Simulation summary

Si(110) with H termination away from the reaction site, reaction Si2H6(g) → SiH3* + SiH3* (dissociative adsorption; SiH3 goes to the Ge atom and SiH3 to the Si atom) at two bonded surface atoms (bare Si and bare Ge), 1.25 nm² simulation cell | HSE06-D3(BJ)//r²SCAN+rVV10 with a CCSD(T) cluster correction (remark: not checked against measurements) | E_ads before reaction (negative = bound) -0.47 eV | overall reaction energy, from the separated reactants to the product -2.42 eV
dissociation of adsorbed BI₃ into adsorbed BI₂ and I on B-precovered Mo(110) (23.2 B atoms per nm²), periodic surface cell of 1.12 square nanometres | RPBE//rev-vdW-DF2 (remark: an adsorbed state may be short-lived) | activation energy from the adsorbed reactant 0.06 eV
Si–O bond cleavage in Si(OSiH₃)₂F-OSiH₃ (a cluster model of SiO₂) by NH₃ in aqueous solution, 1 M etchant, 3 more waters treated explicitly, associative channel | r²SCAN-D4/SMD//B3LYP-D4 (remark: this method missed its lab check) | free energy of adduct intermediate IM3 with respect to the isolated reactants at 25 °C 63.2 kJ mol⁻¹ | free energy of the adduct INT4 relative to the isolated reactants at 25 °C 63.0 kJ mol⁻¹ | free energy of the product complex with respect to the isolated reactants at 25 °C 33.3 kJ mol⁻¹
wurtzite AlN with Gd on 16.7% of the cation sites, (0001) film at +2% biaxial strain, one quasi-random Al40Gd8N48 cell, lowest unconstrained path found for polarization reversal in 48 formula units | HSE06 on r²SCAN+rVV10 geometries (remark: 4f levels left out) | calculated band gap E_g (at the transition state) 4.0 eV